First-principles data

[HSE06-D3(BJ)//r2SCAN+rVV10] H/Si0.5Ge0.5(100)-(2×1) at a coverage of one H on each dimer atom, etch step (*GeH)(*Si)2SiH + H2O(g) → (*GeH)(*Si)SiH(OH) + *SiH (H2O breaking the Si-Si back bond), at the Si that starts bonded to H at 1.49, Si at 2.35, Si at 2.36 and Ge at 2.46 Å, whose 2.36 Å bond breaks, 1.22 nm² cell (remark: r2SCAN+rVV10 missed its lab check on barriers; one random arrangement of the alloy): ΔE‡ relative to the adsorbed reactants = 1.54 eV, transition-state energy relative to the separated reactants = 1.32 eV, reverse activation energy = 1.36 eV, overall forward barrier (maximum energy rise between any two states in reaction order) = 1.54 eV
[RPBE//r2SCAN+rVV10] hydroxylated monoclinic HfO2(-111), with 2.3 terminal OH and 2.3 bridging OH per nm², reaction O-H* + Si(nPr)Cl3 → O-Si(nPr)Cl2* + HCl (first ligand exchange), 1.31 nm² cell (remark: r2SCAN+rVV10 missed its lab check on barriers; a lower path may exist): Ea from the start of the path = 0.51 eV, transition-state energy relative to the separated reactants = 1.30 eV, backward barrier from an intermediate = 1.45 eV, overall kinetic barrier for reaction and desorption (largest cumulative climb between any state and a later one) = 1.30 eV
[RPBE//r2SCAN+rVV10] Si(100)-(2×1):OH,H with one OH and one H per dimer and the OH groups aligned along one side of the row, reaction O-H* + HfCl4 → O-HfCl3* + HCl (first ligand exchange), 1.18 nm² cell (remark: r2SCAN+rVV10 missed its lab check on barriers): forward reaction barrier from the adsorbed state = 0.58 eV, transition-state energy relative to the separated reactants = 0.86 eV, reverse activation energy from the adsorbed products = 0.36 eV, overall kinetic barrier for reaction and desorption (largest cumulative climb between any state and a later one) = 0.86 eV
[ωB97M-V//r2SCAN+rVV10] hydroxyl-covered β-Ga2O3(010) surface bearing 5.8 terminal and 5.8 bridging OH groups nm⁻², reaction OH* + EtSH → SEt* + H2O (surface group's replacement), 1.37 nm² cell (remark: not checked against measurements): forward reaction barrier from the adsorbed state = 0.52 eV, transition-state energy relative to the separated reactants = -0.22 eV, reverse activation energy from the adsorbed products = 0.56 eV, overall kinetic barrier for reaction and desorption (largest cumulative climb between any state and a later one) = 0.56 eV
[ωB97M-V//r2SCAN+rVV10] (001)-oriented SnF4 surface, ligand transfer F* + BCl3 → Cl* + BFCl2, which hands Cl to a top Sn atom (originally bonded to 6 F), 1.65 nm² cell (remark: r2SCAN+rVV10 missed its lab check on barriers): intrinsic barrier from the adsorbed state = 0.48 eV, transition-state energy relative to the separated reactants = 0.18 eV, reverse activation energy from the adsorbed products = 1.48 eV, overall barrier height with desorption, max(Ej − Ei) for state j after state i = 0.48 eV
[HSE06-D3(BJ)//r2SCAN+rVV10] amorphous SiO2 with 4.1 OH per nm², reaction O-H* + HfCpCl3 → O-HfCl3* + CpH (HfCpCl3 = trichloro(cyclopentadienyl)hafnium), 1.45 nm² cell (remark: r2SCAN+rVV10 missed its lab check on barriers; one patch of a glass that a learned potential made; the adsorbed and transition states count from slightly different forms of the surface; the reference surface relaxed to a lower form; the slab has a lower form): transition-state energy relative to the adsorbed state = 1.19 eV
[RPBE//r2SCAN+rVV10] clean InP(110) surface, reaction Te (adatom) + P (top layer) → Te (top layer) + P (adatom) (an adatom's exchange into the top layer), 1.47 nm² cell (remark: not checked against measurements; a lower path may exist): reaction barrier = 1.52 eV, reverse activation energy = 1.01 eV
[RPBE//r2SCAN+rVV10] surface-fluorinated rutile TiO2(110) with F coverages of 5.2 nm⁻² (terminal) and 5.2 nm⁻² (bridging), etch step *TiF2 + HF(g) → *TiF2-F + H (on 1 O) (HF splitting its H-F bond), at a site where one Ti atom starts bonded to O at 1.86, O at 1.90, O at 1.90, O at 2.02, F at 1.97, F at 1.97 Å, 1.15 nm² cell (remark: not checked against measurements; sensitive to the slab's thickness; the surface is metastable, as it has a lower form): intrinsic barrier from the adsorbed state = 1.57 eV, transition-state energy relative to the separated reactants = 1.62 eV, reverse activation energy = 0.55 eV, largest cumulative energy rise between any state and a later one on the reaction pathway = 1.62 eV
[RPBE//r2SCAN+rVV10] InP(100)-(2×2), ending in P dimers with one H each, etch step *In + *PH + HCl(g) + H2O(g) → *In-Cl + *PH-H + H2O(g) (HCl splitting its H-Cl bond over In and PH, with H2O as the proton's relay), 1.39 nm² cell (remark: not checked against measurements; a lower path may exist): intrinsic barrier from the adsorbed state = 0.75 eV, transition-state energy relative to the separated reactants = 0.58 eV, reverse activation energy from the adsorbed products = 1.32 eV
[r2SCAN+rVV10] β-Si3N4(0001) surface with 6.0 NH2/nm² and 6.0 NH/nm², reaction N-MoF5* + N2H4 → N-MoF4(NHNH2)* + HF (co-reactant's ligand exchange; following N-H* + MoF6 → N-MoF5* + HF; the grafted Mo is bonded to one N of the surface; one surface proton has also moved), 1.50 nm² cell (remark: this method missed its lab check on barriers; a higher saddle may lie on the way; the saddle covers only a later part of the step): forward reaction barrier from the adsorbed state = 0.63 eV, transition-state energy relative to the separated reactants = -0.22 eV, reverse activation energy from the adsorbed products = 0.46 eV, overall kinetic barrier for reaction and desorption (largest cumulative climb between any state and a later one) = 0.96 eV
[rev-vdW-DF2//r2SCAN+rVV10] a-Al2O3 (7.2 OH/nm²), reaction O-H* + MoCp2H2 → O-MoH2(C5H5)* + CpH (MoCp2H2 = bis(cyclopentadienyl)dihydridomolybdenum), 1.11 nm² cell (remark: r2SCAN+rVV10 missed its lab check on barriers; one patch of a glass that a learned potential made; the slab has a lower form): transition-state energy relative to the adsorbed state = 1.64 eV, transition-state energy relative to the separated reactants = 0.64 eV
[rev-vdW-DF2//r2SCAN+rVV10] clean molybdenum (110) surface, reaction BuSH → C4H9S* + H* (by C-H scission; BuSH = butanethiol), 1.12 nm² cell (remark: r2SCAN+rVV10 missed its lab check on barriers): transition-state energy relative to the adsorbed state = 0.63 eV, transition-state energy relative to the separated reactants = -1.22 eV
[HSE06-D3(BJ)//r2SCAN+rVV10] H-passivated 4H-SiC(0001) with one H atom per top-layer Si, reaction Si-H* + SiMe3(NMe2) → Si-NMe2* + SiHMe3 (SiMe3(NMe2) = (dimethylamino)trimethylsilane), 0.98 nm² cell (remark: r2SCAN+rVV10 missed its lab check on barriers; on the hexagonally stacked one of this polytype's two terraces): transition-state energy relative to the adsorbed state = 3.21 eV, transition-state energy relative to the separated reactants = 2.65 eV
[HSE06-D3(BJ)//r2SCAN+rVV10] −3.0% in-plane-strained GaN(10-10) with no spectator adsorbates, reaction CH3* + H* → CH4(g) (recombinative desorption) at two bonded surface atoms (Ga-CH3 and N-H), 1.24 nm² cell (remark: r2SCAN+rVV10 missed its lab check on barriers): reaction barrier = 2.52 eV, reverse activation energy from the adsorbed products = 1.00 eV
[optB88-vdW//r2SCAN+rVV10] bare tetragonal W2N(001), of the β-Mo2N type, reaction MoO2Cl2 → MoO2Cl* + Cl*, 1.46 nm² cell (remark: r2SCAN+rVV10 missed its lab check on barriers; a lower path may exist; its electronic state is in doubt; the slab has a lower form): transition-state energy relative to the adsorbed state = 0.44 eV, transition-state energy relative to the separated reactants = -5.59 eV
[HSE06-D3(BJ)//r2SCAN+rVV10 with a ωB97M-V cluster correction] H-terminated Ge(110) (one H per surface Ge atom), etch step (*Ge)(*GeH)2GeH + HCl(g) → (*Ge)(*GeH)2GeCl + H2(g) (HCl replacing H), 1.36 nm² cell (remark: r2SCAN+rVV10 missed its lab check on barriers): ΔE‡ relative to the adsorbed reactants = 1.52 eV, transition-state energy relative to the separated reactants = 1.38 eV